Calculated properties

Compound  Symmetry  Case  Method  Remark  Result  observed
Pd3YP  I4mm  -  mBEEF  -  density of electronic states g(E) within roughly 0.2 eV on either side of the Fermi level 0.550 states/eV per atom  -
Cd3Be2STe4  Imm2  -  MACE-MPA-0 (machine-learned potential)  -  mean atomic volume 28.2 Å3/atom  -
In2TaTi3  P4/mmm  -  DFT-PBEsol  -  ΔE_f -0.18 eV/atom  -
CuPdRhTi  Pmmm  -  DFT-PBEsol  -  mean atomic volume 13.5 Å3/atom  -
Al3PBi2  P3m1  -  DFT-PBEsol  metallic, and in good metals electrons carry most of the heat; the lattice part leaves out scattering by electrons, so may be too high  lowest zone-centre optic mode frequency (negative when imaginary) 29.73 1/cm; mean phonon thermal conductivity κ_ph at a temperature of 300 K 9.116 W/(m K); κ_L perpendicular to c at room temperature 9.773 W/(m K); κ_L along the c axis at room temperature 7.802 W/(m K); average κ_L at room temperature (isotopically pure) 9.116 W/(m K)  -
Ba2CuZnSn2  P-6m2  -  DFT-PBEsol  doubtful  unscreened plasma frequency along c 0.439 eV; c-axis resistivity–mean free path product 1078 10⁻¹⁶ Ω m²  -
SnLi2GeBr6  R3  -  DFT-r2SCAN  doubtful: this method may have relaxed the cell to another structure than the given one  theoretical E_g^dir 3.505 eV  -
InLa3S  Pm-3m  -  DFT-r2SCAN  -  lowest zone-centre optic mode frequency (negative when imaginary) 37.05 1/cm  -
AgNaO2  C2/c  -  DFT-HSE06  -  theoretical band gap 2.83 eV  -
CsBaCO3F  P-6m2  -  AFQMC  -  cohesive energy 5.339 eV/atom  -
Al2Mo5W  P-4m2  -  rev-vdW-DF2  -  density of electronic states g(E) within roughly 0.2 eV on either side of the Fermi level 0.444 states/eV per atom  -
half-Heusler BiMgCu  F-43m  -  optB88-vdW  -  density of electronic states g(E) within roughly 0.2 eV on either side of the Fermi level 0.203 states/eV per atom; average v_F 7.827 10⁵ m/s  -
Zn3BeTe4  R3m  +2.25% [1-100]/[0001] shear strain  DFT-PBEsol  -  strain energy E_s 1.001 meV atom⁻¹; shearing stress 0.542 GPa  -
La2N  P4/mmm  -  DFT-PBEsol  -  theoretical band gap 0.00 eV  -
LiCd2GaO4  I-42m  on the lattice of LiZn2GaO4  DFT-r2SCAN  -  lowest zone-centre optic mode frequency (negative when imaginary) 98.94 1/cm  -
SnCdSe  P3m1  -  DFT-HSE06  -  mean atomic volume 25.9 Å3/atom  -
CoO  R3m  -  DFT-PBEsol  -  lattice constant a 3.138 Å; lattice parameter c 7.434 Å; crystallographic density D_x 5.889 g/cm^3; mean NN distance 1.860 Å  CoO (rock salt, Fm-3m): density 6.44 g/cm³ (303 K, X-ray density)
BaSr2TiSn2O9  P3m1  -  SevenNet-l3i5 (machine-learned potential)  doubtful: the cell and its end members may not have kept one structure  enthalpy of mixing ΔH_mix from the P-3m1 end members Ba3TiSn2O9 and Sr3TiSn2O9 1.656 meV atom⁻¹  -
Pt3NiLa4Si4  C2  -  DFT-r2SCAN  -  density of electronic states g(E) within roughly 0.4 eV on either side of the Fermi level 0.637 states/eV per atom  -
Sc2S  P63mc  -  DFT-HSE06  -  density of electronic states g(E) within roughly 0.2 eV on either side of the Fermi level 0.704 states/eV per atom  -
Al3NPAs  Imm2  +1% [010] uniaxial strain, lateral dimensions fixed  DFT-HSE06  -  theoretical band gap 1.19 eV  -
AlIn4P5  Imm2  -  PET-MAD-S 1.6 (machine-learned potential)  -  bulk modulus B_0 67 GPa  -
La2Ba2O2S3  C2/m  -  DFT-r2SCAN  -  static k value 15.3  -
PdTeO3  P21/m  -  DFT (LDA)  -  electron band mass 0.71 m_e  -